| Crystal | Case | Theory | Remark | Result |
|---|---|---|---|---|
| a-Si₃N₄ with NH₂ and NH surface densities of 4.3 and 4.3 nm⁻² | band of the Si-N stretch of NH2 bonded to Si (mixed with the motion of the slab's own bonds; the higher in wavenumber of 2 such; 2 modes per cell) at the reacting site after the step N-H* + SiMe3(NMe2) → N-SiMe3* + HNMe2, in-plane cell area of 1.2 nm² | PBEsol | not checked against measurements; one small patch, and a learned potential made the glass; the product may have lower forms | IR intensity per cell from the dynamic dipole normal to the surface 5.9 km/mol |
| α-cristobalite SiO2(101) with 4.9 single silanols per nm² | band of the O-C stretch of CH3 bonded to O (one mode per cell) at the reacting site after the step O-H* + Hf(MeCp)2Me(OMe) → O-Hf(MeCp)Me(OMe)* + MeCpH, 1.6 nm² cell | PBEsol | not checked against measurements; the product may have lower forms; rough, from few k-points | IIR per cell (in-plane, x + y) 91 km/mol |
| amorphous InGaZnO₄ surface carrying 6.9 × 10¹⁴ OH/cm² | band of the Ga-O stretch of O bonded to Ga, In and Zn (mixed with the Zn-O stretch of O bonded to two Ga and two Zn; one mode per cell) at the reacting site before the step O-H* + O-ZnEt* → (O)2Zn* + C2H6 (earlier: ZnEt2 binds at O-H and loses Et as C2H6), in-plane cell area of 1.2 nm² | rev-vdW-DF2 | not checked against measurements; one small patch, and a learned potential made the glass; less sure, as it couples to atoms that were held | IR intensity per cell from the dynamic dipole normal to the surface 1.9 km/mol |
| Si(111), with one OH on each top Si atom | band of the umbrella of CH3 bonded to Si (3 modes per cell) at the reacting site after the step O-H* + SiMe3(NMe2) → O-SiMe3* + HNMe2, 1.2 nm² cell | PBEsol | not checked against measurements; an idealized termination; the product may have lower forms; rough, from few k-points | IIR per cell (in-plane, x + y) 85 km/mol |
| pristine Ru(0001) | band of the bend of SiH bonded to three Ru (mixed with the antisymmetric stretch of H bonded to Ru and Si; symmetric stretch of H bonded to Ru and Si; the highest in wavenumber of 3 such; one mode per cell) at the reacting site before the step Cl* + SiH3* → SiH3Cl (earlier: SiH3Cl dissociates at its bond to Cl), in-plane cell area of 1.0 nm² | rev-vdW-DF2 | not checked against measurements | IR intensity per cell from the dynamic dipole normal to the surface 2.5 km/mol |
| hydroxylated m-HfO₂(1̄11) with 2.3 terminal and 2.3 bridging OH groups per nm² | band of the twist of CH2 bonded to C and Ga (mixed with the rock of CH3 bonded to C; the lower in wavenumber of 2 such; one mode per cell) at the reacting site after the step O-H* + GaEt3 → O-GaEt2* + C2H6, in-plane cell area of 1.3 nm² | PBEsol | not checked against measurements; the product may have lower forms; rough, from few k-points | IIR per cell (in-plane, x + y) 2.4 km/mol |